Calculated properties

At the HSE06 on r2SCAN geometries level, an O atom (neighbours Ga at 1.82 Å (which has 4 O), Zn at 2.03 Å (3 O), In at 2.12 Å (5 O); 3.04 Å from the defect) at an O vacancy (charge +1; the missing O was bonded to 1 Ga and 2 Zn; nearest metals Ga at 1.5 Å, Zn at 1.8 Å, Zn at 2.1 Å, Zn at 3.4 Å and Ga at 3.6 Å) in amorphous InGaZnO4 of low density (5.24 g/cm³) (remark: a learned potential made the glass; this form is never the stable one in HSE06) shows a s-projected atomic spin population (PAW sphere) of 0.010 electrons and a n_p↑ − n_p↓ within the atomic PAW sphere of 0.055 electrons.

At the r²SCAN level, a Ga atom (neighbours O at 1.87, 1.89, 1.89, 1.91 and 2.16 Å; nearest metal Ga at 2.80 Å; 4.59 Å from the defect) at an O vacancy (charge +1; the missing O was bonded to 3 Ga; nearest metals Ga at 1.7 Å, Ga at 2.3 Å, Ga at 3.1 Å, Ga at 3.3 Å and Ga at 3.6 Å) in amorphous Ga2O3 (remark: a learned potential made the glass; this form is never the stable one in HSE06) shows a s-projected atomic spin population (PAW sphere) of 0.002 electrons, a n_p↑ − n_p↓ within the atomic PAW sphere of 0.002 electrons and a d-orbital spin population in the atom's PAW sphere of 0.001 electrons.

At the LAK on r2SCAN geometries level, a Ga atom (neighbours O at 1.79, 1.83 and 1.86 Å; nearest metal Zn at 2.69 Å; 1.68 Å from the defect) with the most spin in its sphere at an O vacancy (charge +1; the missing O was bonded to 2 Ga and 1 Zn; nearest metals Ga at 1.7 Å, Ga at 1.9 Å, Zn at 2.6 Å, Zn at 2.8 Å and Ga at 3.3 Å) in amorphous oxide of Ga and Zn in the atomic ratio 1:1 (remark: a learned potential made the glass; it may ionize in a larger cell; this form is never the stable one in HSE06) shows a s-projected atomic spin population (PAW sphere) of 0.075 electrons, a n_p↑ − n_p↓ within the atomic PAW sphere of 0.081 electrons and a d-orbital spin population in the atom's PAW sphere of 0.010 electrons.

According to r²SCAN, an In atom (neighbours O at 2.17, 2.17, 2.19, 2.21, 2.21 and 2.25 Å; nearest metal Zn at 2.96 Å; 7.25 Å from the defect) at an O vacancy (charge +1; the missing O was bonded to 2 Ga and 1 Zn; nearest metals Ga at 1.8 Å, Zn at 2.2 Å, Ga at 2.3 Å, Zn at 3.1 Å and Ga at 3.1 Å) in amorphous In-Ga-Zn oxide (In:Ga:Zn = 1:3:6) (remark: a learned potential made the glass; it may ionize in a larger cell; this form is never the stable one in HSE06) has a s-projected atomic spin population (PAW sphere) of 0.001 electrons, a n_p↑ − n_p↓ within the atomic PAW sphere of 0.000 electrons and a d-orbital spin population in the atom's PAW sphere of 0.000 electrons.